compound & symmetry & system & theory & remark & result \\
\hline
TiN(111), with a full layer of NH in the places of the next N & - & N atom (in NH3, which has no bond to the surface; bonded to 3 H; accepting an H bond from N, donating an H bond to N) of reacted NH2 (turned into NH3 (with H from the slab, with no bond to the surface)), coverage 1.08 per nm² & PBEsol ΔSCF on r²SCAN+rVV10 geometries & not checked against measurements; an idealized termination; other products may be lower; a charge-transfer final state, so the main line may lie higher & core-level N 1s binding-energy shift (relative to N bonded to 3 H in gaseous NH3, after adding the adsorbate-free surface's work function) -3.28 eV \\
orthorhombic HfO2 & #29 & H_i–Y_Hf, charge +1, spin 1/2, about C1 symmetry, nucleus: Y with 8 O at 2.14 to 3.06 Å and 1 H at 2.75 Å, part of the defect, 2.39 Å from the atom with the most spin & DD-PBE0 on HSE06 geometries & the electron may be partly the host's own & net spin on the atom (in its Voronoi cell) -0.001 electrons \\
gaseous Ni(CO)3(PMe3) & - & name: tricarbonyl(trimethylphosphine)nickel & r²SCAN-D4//ωB97X-D3(BJ) & not checked against measurements; the double hybrid and the other functionals disagree; the ion is at best metastable; a dipole-bound anion wouldn't show in this basis & adiabatic electron affinity (the anion is in loosely held pieces) 0.15 eV \\
β-Ga2O3 & C2/m & P on O's site, on the O site with 4 Ga neighbours at a mean 2.01 Å, and after taking an electron on the O site with 3 Ga neighbours at a mean 1.87 Å, net spin 0 μB at charge +7 and 1 μB at charge +6 & HISS & it has rearranged away from the named sites; the same atoms are lower as another defect; one charge is never the lowest (negative U); an unsure charge correction; one vibration describes it poorly; from an extrapolated curve; such values missed their lab check & Huang Rhys factor (charge +6, from the geometry of charge +7) 92 \\
O vacancy in the vicinity of the a-HfO2/a-La2O3 interface & - & 3.2 Å deep in the a-HfO2 layer measured from interface 2, bonded to 3 Hf & hybrid DFT (HSE06) & one site in one model; this method missed its lab check & isotropic Hf-177 hyperfine coupling of the atom with the most spin (charge state -1) 1.9 MHz \\
amorphous oxide with a metal composition of In:Ga:Zn = 10:1:1 & - & O atom (bonded to 2 In and 1 Ga at 1.89 to 2.12 Å), sample 7, generated by quenching, no defect introduced & r²SCAN with semicore states & such values missed their lab check; a learned potential made the glass & quadrupole coupling C_Q of ¹⁷O 4.08 MHz \\
non-crystalline In-Zn oxide of metal composition In:Zn = 1:5 & - & O atom (neighbours Zn at 1.94 Å (which has 3 O), Zn at 1.98 Å (4 O), Zn at 2.05 Å (4 O), Zn at 2.25 Å (3 O); 2.91 Å from the defect) at an O vacancy (charge 0; the missing O was bonded to 1 In and 3 Zn; nearest metals Zn at 1.5 Å, Zn at 2.0 Å, Zn at 2.4 Å, In at 2.5 Å and Zn at 3.1 Å) & HSE06 ΔSCF on r²SCAN geometries & not checked against measurements; a learned potential made the glass & core-level O 1s binding-energy shift (relative to its element's mean in the defect-free film) -0.38 eV \\
ordered Hf0.5Zr0.5O2 & #7 & Ti_Hf–F_O, ordered phase of the alloy, minimum-energy defect configuration at each q & hybrid DFT (HSE06) & the supercell may bias an open shell's anisotropy; not checked against measurements & slope of the formation energy with tensile biaxial strain in the (001) plane (charge -1, Fermi level at the valence band top) -17 meV/%; slope of the formation energy with tensile strain under uniaxial stress along [100] (charge -1, Fermi level at the valence band top) 20 meV/% \\
freestanding rutile-type TiO2 (P42/mnm) nanosheet with (110) faces and a thickness of 6 cation layers & - & 2×1 in-plane supercell, bare slab, 1 La replacing Ti plus 1 F replacing O in a 38 Å² cell, dopants in the film's middle layers & r²SCAN on r²SCAN+rVV10 geometries & not checked against measurements & solution energy (taking up hexagonal La2O3 and HF and giving off rutile TiO2 and H2O) 1.126 eV per La; magnitude of the change on doping in the vacuum-level step 1.57 eV \\
SiO2 on Si0.5Ge0.5(001) strained to the silicon lattice & - & Si dangling bond (backed by two Si and one Ge, a centre of the Pb family) near the interface, 0.9 Å into the Si0.5Ge0.5 from interface 1, total charge -1, reaction: Si-H + H in a bond of the channel → bare Si + H2 & HISS + transition-state theory with a kT/h prefactor & one path at one site in one model; the bonds that change differ from those named; the same calculation in HSE06 missed its lab check & log10 of the zero-point-corrected forward rate per second (at 125 °C) 0.2; log10 of the zero-point-corrected forward rate per second (at 400 °C) 5.6 \\
a shorted capacitor of wurtzite Ga0.67Sc0.33N (0001) between Ti-ended TiC(111) electrodes & - & 8 cation planes thick, ordered alloy with zigzag chains of the rarer cation, rock-salt TiC strained to fit the film, single domain, planes counted from the interface that the polarization points away from & r²SCAN+rVV10 & not checked against measurements; the electrode is strained by up to 6.3%; an interface reacted & density of states at the Fermi level in cation plane 7 0.022 per eV per cation; density of states at the Fermi level in cation plane 8 0.081 per eV per cation \\
Al2O3 layer on the 4H-SiC(0001) surface & - & interstitial H (charge -1; 2.9 Å into the amorphous Al2O3 from the interface at the Si face (0001) of 4H-SiC; nearest its centre are H at 0.0 Å, Al at 1.5 Å and Al at 1.9 Å) in a stack & PBEsol on HSE06 geometries & atoms' shifts narrowly missed their lab check; one small model of the interface; includes a wider rearrangement of the stack & initial-state O 1s binding-energy shift caused by the defect (one atom 3.6 Å from the defect's centre) -0.38 eV \\
cubic In2O3 & - & F_i center, spin state with total moment 2 μB for defect charge +1 and 1 μB for defect charge 0 & HISS & the same atoms are lower as another defect; from an extrapolated curve; such barriers missed their lab check, and real ones can be far lower & Marcus capture barrier (electron capture at charge +1) 0.62 eV \\
alpha-quartz SiO2 & #154 & Ag_Si center, charge +1, spin 1, about C1 symmetry, nucleus: Si with 4 O at 1.59 to 1.70 Å, 1.7 Å from the atom with the most spin, mean of 2 alike & PBEsol on HSE06 geometries & a lower, rearranged state exists; may be spin-contaminated; the isotropic part lacks core polarization & isotropic ²⁹Si hyperfine coupling a 14.2 MHz; axial ²⁹Si hyperfine coupling b (A∥ = a + 2b) -0.41 MHz \\
amorphous In-Ga-Zn oxide (In:Ga:Zn = 2:3:1) & - & O atom (neighbours Ga at 1.91 Å (which has 4 O), In at 2.10 Å (5 O), In at 2.17 Å (6 O), Zn at 2.19 Å (5 O); 2.64 Å from the defect) at an O vacancy holding one H (charge -1; as H on metal; the missing O was bonded to 1 In, 2 Ga and 1 Zn; nearest metals Ga at 1.6 Å, Ga at 1.8 Å, Zn at 2.5 Å, In at 2.8 Å and Ga at 3.3 Å) & LAK on r²SCAN geometries & such values missed their lab check; a learned potential made the glass; metals trap two of the electrons, and in HSE06 such forms are almost never as stable as charge +1 & quadrupole coupling C_Q of ¹⁷O 2.86 MHz; field-gradient asymmetry η 0.43 \\
diffusion of the substitutional S–Al-vacancy pair along the Σ3 (112)[1-10] STGB of CsCl-type RhAl & - & - & DFT (r2SCAN) & not checked against measurements & migration barrier (along [1-10]) 2.64 eV; migration barrier (along [11-1]) 3.19 eV; migration barrier in the easiest direction minus the bulk's 0.52 eV; migration barrier in the easiest direction minus the bulk's, plus the segregation energy -0.66 eV \\
non-crystalline In-Ga oxide of metal composition In:Ga = 2:1 & - & In atom (bonded to 6 O; to 5 O without the defect; 2.59 Å from the defect) at interstitial H (charge -1; as a hydroxyl; nearest metals Ga at 2.4 Å, In at 2.6 Å, Ga at 2.8 Å, In at 3.0 Å and In at 3.1 Å) & DFT (r2SCAN) & such values missed their lab check, which had only other elements; a learned potential made the glass; metals trap two of the electrons, and in HSE06 such forms are almost never as stable as charge +1; the sign means little, as η is near 1 & quadrupole coupling C_Q of ¹¹⁵In 171 MHz; field-gradient asymmetry η 0.96 \\
perovskite compound NaTaO3 & - & (111) epilayer, in-plane strain +2%, space group P21/c, pseudocubic a ≤ b ≤ c, monodomain, strain clamped, T = 0 K & DFT (LDA) & the same calculation in r2SCAN+rVV10 missed its lab check; the soft mode is very sensitive to the pseudopotentials & permittivity between fields of ±1 MV/cm (normal to the film) 125; polarization induced by 1 MV/cm (normal to the film) 10.97 μC/cm²; energy density stored at 1 MV/cm (normal to the film) 5.12 J/cm³ \\
ZnO & - & N_O–Cu_Zn, charge -1, spin 1/2, about C3v symmetry, nucleus: Zn with 4 O at 1.95 to 1.98 Å, 3.25 Å from the atom with the most spin, mean of 3 alike & DD-PBE0 on HSE06 geometries & - & quadrupole coupling eQVzz/h of ⁶⁷Zn -2.91 MHz; net spin on the atom (in its Voronoi cell) 0.002 electrons \\
CH3CH2OH* → CH3CH2O* + H* on Ru(0001) precovered with 2.9 CH2CHCH2/nm² & - & simulation cell of 1.02 nm² in the surface plane & r²SCAN+rVV10//rev-vdW-DF2 & the same calculation in rev-vdW-DF2 missed its lab check on clean surfaces' barriers & activation barrier from the adsorbed reactant 0.53 eV; reverse activation barrier from the separately adsorbed products 1.39 eV \\
GaP (F-43m) with a substitutional sulfur concentration of 1.5×10²¹ cm⁻³ (6.25% of the phosphorus sublattice) & - & neutral dopants in a periodic supercell, undoped r2SCAN lattice parameters, without SOC & TASK on r²SCAN geometries & not checked against measurements & energy of the conduction valley at L relative to the band edge (undoped host) 0.239 eV; change on doping in the energy of the conduction valley at L relative to the band edge -0.003 eV; energy of the conduction valley at Γ relative to the band edge (undoped host) 0.808 eV; change on doping in the energy of the conduction valley at Γ relative to the band edge -0.159 eV \\
pristine AlN (10-10) facet & - & N atom (in C9H17N2Zr; bonded to 2 C and Zr, and to Al of the surface; one of 2 alike) of reacted ZrCp(NMe2)3 (split into C9H17N2Zr (on Al and N) and C2H6N (on Al)), surface concentration Γ = 0.59 nm⁻² & HSE06 ΔSCF on r²SCAN+rVV10 geometries & its lab check passed, but had no case like this; other products may be lower & core-level N 1s binding energy (from the vacuum level of the adsorbate-free surface, calibrated to one measured line) 403.72 eV; core-level N 1s binding-energy shift (relative to the substrate's own line) 2.60 eV \\
amorphous InGaZnO4 with 6.9 OH per nm² & - & band of the Ga-O stretch of O bonded to Ga and Si (mixed with the symmetric Si-O stretch of O bonded to Ga and Si; the lower in wavenumber of 2 such; one mode per cell) at the reacting site after the step O-H* + O-SiMe2(NMe2)* → (O)2SiMe2* + HNMe2 (earlier: SiMe2(NMe2)2 binds at O-H and loses NMe2 as HNMe2), 1.2 nm² cell & rev-vdW-DF2 & such values missed their lab check in r2SCAN+rVV10; one small patch, and a learned potential made the glass; the product may have lower forms & harmonic wavenumber 502 cm-1 \\
Cu & Fm-3m & randomly placed I atoms on Cu sites, 5.8 per 100 lattice sites & r²SCAN on PBEsol geometries & the lattice partly rebuilt itself on relaxing; a cell changed shape, which a film might not allow; not fully relaxed & rough share of the projected density of states at the Fermi level (on Cu) 95 %; rough share of the projected density of states at the Fermi level (on I) 5 % \\
oxygen interstitial (O_i) in the vicinity of the SiO2–4H-SiC(11-20) interface & - & host a-SiO2, depth from interface 1: 0.6 Å, bonded neighbors: 2 Si at q = +2, 2 Si at q = -2 & hybrid DFT (HSE06) & one site in one model; the defect moves or rebonds away from this site; this method missed its lab check & isotropic C-13 hyperfine coupling of the atom with the most spin (charge state +1) 180.6 MHz \\
interstitial O atom at the boundary between fcc Ir grains meeting on (1 -4 1)/(-11 -4 5), asymmetric Σ27, 35.4° & - & MLIP stability rank 3/123 (rank 1 most stable), solute coverage 1.06 atoms/nm² & PBEsol + Landauer transport & the same calculation in r2SCAN missed its lab check on pure metals' clean boundaries; the solute changed the boundary's structure & specific resistance added to the clean boundary's -0.001 fΩ m²; specific resistance 0.610 fΩ m²; mean electron reflection probability (incident from the (1 -4 1) grain) 55.9 %; mean electron reflection probability (incident from the (-11 -4 5) grain) 55.2 %; Landauer conductance per area 0.9112 ×10¹⁵ S/m² \\
amorphous oxide with a metal composition of In:Ga:Zn = 1:3:6 & - & O atom (bonded to 2 In and 2 Zn; 2.72 Å from the defect) (the higher in coupling of 2 such) at an O vacancy holding two H (charge 0; as two H on metals; the missing O was bonded to 3 In and 1 Zn; nearest metals Zn at 2.3 Å, In at 2.3 Å, In at 2.4 Å, In at 2.5 Å and In at 3.0 Å) & DFT (r2SCAN) & such values missed their lab check; a learned potential made the glass & quadrupole coupling C_Q of ¹⁷O 3.32 MHz; field-gradient asymmetry η 0.53 \\
non-crystalline In-Ga oxide of metal composition In:Ga = 1:2 & - & O atom (bonded to 1 In and 2 Ga; 2.95 Å from the defect) (the lower in coupling of 2 such) at an O vacancy holding one H (charge +1; as H on metal; the missing O was bonded to 2 In and 1 Ga; nearest metals Ga at 1.9 Å, In at 2.7 Å, Ga at 3.0 Å, Ga at 3.2 Å and In at 3.2 Å) & HSE06 on r²SCAN geometries & such values missed their lab check; a learned potential made the glass & quadrupole coupling C_Q of ¹⁷O 5.10 MHz \\
β polymorph of Si3N4 with 6.0 OH and 6.0 NH per nm² on its (0001) facet & - & one impact of a neutral 50 eV Ar atom, incident along the normal, on a line that passes 1.51 Å from H 1.1 Å above the top and 0.44 Å from H 0.5 Å above the top, slab at 0 K & PBEsol on r²SCAN geometries & not checked against measurements; a longer run might end differently; one trajectory, not a mean & lasting energy change (of the relaxed slab and whatever left it, at rest, over the untouched slab and the free projectile) 4.50 eV \\
aqueous Zr-O scission with the HF/H3O⁺ pair as the etchant (ZrF3-OZr(OH)3 cluster for ZrO2) & - & explicit solvation by 3 extra waters, 1 molar etchant in preassociated form, bond from metal to entering group formed first & r²SCAN-D4/SMD//B3LYP-D4 & this method missed its lab check; the metal has fewer neighbors than in many solids, so may react far more easily than its film; the metal may hold too few waters; ωB97M-V's barriers on metals are below measured ones; forms with a further bridge, which can be much lower, were left out & Gibbs energy barrier at 25 °C (largest rise from the reactants or any minimum reached first) 38.6 kJ/mol; log10 of the Eyring rate per bond in s⁻¹ (25 °C, 1 mol/L of preassociated etchant) 6.0 \\
SnF4(001) & - & reaction Sn(SCH3)2* + 2 F* → Sn vacancy + SnF2(SCH3)2(g) at a top Sn atom (originally bonded to 6 F), lateral cell area of 1.65 nm² & rev-vdW-DF2//r²SCAN+rVV10 & not checked against measurements; a state may be metastable & desorption energy of the etch product 3.05 eV \\
tetragonal W5Si3 & #140 & W5Si3-type, (110)[1-11] shear, other stress components relaxed & RPBE & not checked against measurements & engineering shear strain at the peak stress 21.9 % \\